Calculated properties

optB88-vdW//rev-vdW-DF2 predicts that the reaction NiCl* + H* → Ni* + HCl* on Ni-terminated δ-Ni2Si(100) (axes b < a < c) (remark: the same calculation in rev-vdW-DF2 missed its lab check; the saddle is mainly another motion than the bond's breaking) has a reaction barrier referenced to the separately adsorbed reactants of 1.21 eV.
HSE06 on r2SCAN geometries predicts that a Ga atom (bonded to 4 O at 1.82 to 1.90 Å) (the highest in coupling of 3 such) in a-InGaZnO (In:Ga:Zn = 1:4:1) (defect-free, quenched sample 1) (remark: such values missed their lab check; a learned potential made the glass) has a ⁷¹Ga quadrupolar coupling constant C_Q of 13.8 MHz.
ωB97M-V//PBE0-D3(BJ) gives the gas-phase reaction Al(CH3CH(CH2)CH3)2(N(CH3)2) → Al(CH3CH(CH2)CH3)(N(CH3)2) + CH3CH(CH2)CH3 (remark: not checked against measurements) a ΔH_rxn at 298 K of 345.5 kJ/mol.
r2SCAN+rVV10 on r2SCAN geometries predicts that decohesion at a (111) layer of arsenic atoms substituting for rhodium in Rh (space group Fm-3m) (4.0 As per nm² or 1 per 4 primitive cells of the plane, neutral cell, cut between atomic planes 2.19 Å apart) (remark: not checked against measurements) has an ideal work of separation to form two relaxed surfaces of 4.44 J/m².
PBEsol ΔSCF on r2SCAN+rVV10 geometries predicts that a surface Ru atom (bonded to 9 Ru, and to 2 C and Ru of the adsorbate; 0.2 Å above the adsorbate-free surface's top heavy atom) beside reacted tricarbonyl(2,3-dimethylbutadiene)ruthenium (split into C8H10O2Ru (on Ru) and CO (on Ru)) on bare Ru(0001) slab (coverage 0.99 per nm²) (remark: its lab check passed, but had no case like this; other products may be lower) has a Ru 3d5/2 core-level binding energy (CLBE, Fermi-level reference, aligned to one measured peak) of 279.84 eV and an EB(Ru 3d5/2) − EB(substrate Ru 3d5/2) of -0.15 eV.
ωB97M-V//ωB97X-D3(BJ) gives gaseous WCl3(OH) (name: trichloro(hydroxo)tungsten) a W(5d) character of the hole left by vertical ionisation of 63 %, a Cl(3p) character of the hole left by vertical ionisation of 29 %, an O(2p) character of the hole left by vertical ionisation of 4 % and an RMS radius of the orbital vacated by vertical ionization of 1.7 Å.
RPBE//rev-vdW-DF2 gives MoCl4 adsorbed on O-precovered Mo(110) with 10.7 O atoms per nm² (1.12 nm² cell) (remark: the same calculation in rev-vdW-DF2 missed its lab check on clean surfaces; it may split as it lands; a ligand has nearly left the adsorbed molecule; an adsorbed state may be short-lived; the layer has a lower arrangement that the search missed) an adsorption energy penalty vs. the clean surface (positive = weaker binding) of 3.22 eV.
TASK on r2SCAN geometries predicts that the P-4m2 phase of Si3Ge in which gallium substitutes for 4.17% of the silicon atoms (1.5×10²¹ dopants per cm³) (ordered alloy, periodic array of neutral dopants, site beside 2 Si and 2 Ge, at the undoped r2SCAN lattice, site symmetry mm2, no spin-orbit coupling) (remark: not checked against measurements; another form is close in energy, and other methods may prefer it) has a number of free holes per dopant atom of 1.